Formula; Functional; Remark; Result
Sb15Te85 glass; a learned potential; -; "density ρ 6.072 g/cm^3; total atomic number density 28.86 atoms/nm³; MCN 3.05"
glassy Co64B15Fe12Zr9; r2SCAN; a learned potential made the glass; "density ρ 8.058 g/cm^3; average coordination number Z 12.1; avg. bond length 2.506 Å; formation energy per atom (E_form) -0.0298 eV per atom"
42.9La2O3–50TiO2–7.1SiO2 glass (mol%); r2SCAN+rVV10; a learned potential made the glass; "density ρ 5.476 g/cm^3; Young's modulus E 87.2 GPa; average number of nearest neighbors per cation 6.41; avg. bond length 2.299 Å; formation energy per atom (E_form) -3.61 eV per atom"
amorphous Sb21Ag15Te56Se8; r2SCAN+rVV10; a learned potential made the glass; "density ρ 6.282 g/cm^3; Young's modulus E 26.2 GPa; average coordination number Z 3.35; avg. bond length 2.861 Å; formation energy per atom (E_form) 2.18e-05 eV per atom"
glassy W50Ni35P15; r2SCAN; a learned potential made the glass; "density ρ 14.37 g/cm^3; average coordination number Z 12.0; avg. bond length 2.666 Å; formation energy per atom (E_form) 0.0331 eV per atom"
amorphous Zr54Ti30Nb16 oxide; r2SCAN+rVV10; a learned potential made the glass; "density ρ 4.899 g/cm^3; Young's modulus E 115 GPa; average number of nearest neighbors per cation 6.12; avg. bond length 2.054 Å; formation energy per atom (E_form) -3.40 eV per atom"
56.3TiO2–19.8La2O3–24HfO2 glass (mol%); r2SCAN with HSE06's shift; a learned potential made the glass; "calculated Tauc gap energy ET 4.52 eV; n(633 nm) 2.157"
As46Ge24Te30 glass; r2SCAN with HSE06's shift; "a learned potential made the glass; this method failed a lab check: Tauc gap, between like materials"; calculated Tauc gap energy ET 0.701 eV